Simulation summary

r2SCAN+rVV10 gives OS₃Sn₂ (space group P3̄, no. 147) an enthalpy of formation of -0.8 eV atom⁻¹.

HSE06+D3 predicts that In₂Se₅Tl₄ (space group P31m, no. 157) has an enthalpy of formation of -0.5 eV atom⁻¹.

r²SCAN gives Ge₂Mn₂TiZr (space group Amm2, no. 38) an enthalpy of formation of -0.6 eV atom⁻¹.

r2SCAN+rVV10 gives Al2GeSiTe6 (space group Cc) an enthalpy of formation of -0.2 eV atom⁻¹.

r2SCAN+rVV10 gives CoSiTe4 (space group P21) an enthalpy of formation of 0.0 eV atom⁻¹.

r2SCAN+U+rVV10 predicts that Ca₃Cu₈O₁₁ (space group Ama2, no. 40) has an enthalpy of formation of -1.4 eV atom⁻¹.

r²SCAN predicts that Cu₂O₅V (space group P1̄, no. 2) (spin polarization neglected) has an enthalpy of formation of -1.4 eV atom⁻¹.

r²SCAN gives CaS₃V₂ (space group R3̄c, no. 167) an enthalpy of formation of -1.6 eV atom⁻¹.